DFT results

- Hg1 Tl1 [Pm-3m, no. 221], (110) slab, d_slab = 10.6 Å: vdW-DF surface energy 0.35 J/m²
- Ag8 Al1 [I4/mmm, no. 139], (100) slab, d_slab = 17.1 Å: AM05 (remark: doubtful: it includes the strain energy of another functional's geometry) surface energy 1.26 J/m²
- NiAs-type AlP [P63/mmc], (11-20) surface, 7.2 Å film: OFR2 surface energy 0.71 J/m²
- NaCuBrI [P3m1], (11-20) surface, 4.3 Å film: PBEsol surface energy 0.13 J/m²
- Cd1 Fr1 P1 [P4/nmm, no. 129], (100) slab, d_slab = 9.0 Å: r2SCAN surface energy 0.39 J/m²
- ordered Ta2W2.5Mo0.5 [P4/mmm, no. 123], (110) slab, d_slab = 4.5 Å: HSE06 (remark: doubtful: it includes the strain energy of another functional's geometry) surface energy 3.34 J/m²
- Cr1 Nb1 P1 [P-62m, no. 189], (10-10) slab, d_slab = 22.1 Å: MACE-MPA-0 (machine-learned potential) surface energy 2.11 J/m²
- Ni4GeSi [Pmn21], (100) surface, 7.5 Å film: LDA (remark: doubtful: it includes the strain energy of another functional's geometry) surface energy 2.32 J/m²
- Ag2Al [P4/nmm], (100) surface, 7.1 Å film: PBEsol surface energy 1.16 J/m²
- Rh3Sn4 [R-3m], (10-11) surface, 10.5 Å film: HSE06 (remark: doubtful: it includes the strain energy of another functional's geometry) surface energy 1.02 J/m²
- Hf1 Ru2 Si2 [I4/mmm, no. 139], (100) slab, d_slab = 8.1 Å: HSE06 (remark: doubtful: it includes the strain energy of another functional's geometry) surface energy 2.66 J/m²
- Pt1 Se1 Te1 [P21/m, no. 11], (010) slab, d_slab = 5.9 Å: mBEEF (remark: doubtful: it includes the strain energy of another functional's geometry) surface energy 0.77 J/m²